OH-terminated β-Ga2O3(010) with 5.8 terminal and 5.8 bridging hydroxyls per nm², surface Ga atom (bonded to 5 O, and to O of the adsorbate; 1.8 Å below the adsorbate-free surface's top heavy atom) beside the adsorbed product of the step O-GaMe2* + N2O → O-GaMe(OMe)* + N2 (earlier: GaMe3 binds at O-H and loses Me as CH4), adsorption density 0.73 nm⁻² by r2SCAN+rVV10 (remark: the product may have lower forms) → d_min(Ga–O) 1.89 Å, maximum bond distance r_max(Ga–O) 2.08 Å, length of the Ga-O bond to the adsorbed species 2.13 Å